Computed values

According to r2SCAN, MgPd3Sn (C2/c) has a crystal density of 9.43 g/cm3, a signed distance to the hull of all other phases (positive above) of 33 meV per atom, a crystal binding energy relative to isolated atoms of 4.05 eV/atom and an electronic DOS g(E_F) of 0.31 per eV per atom.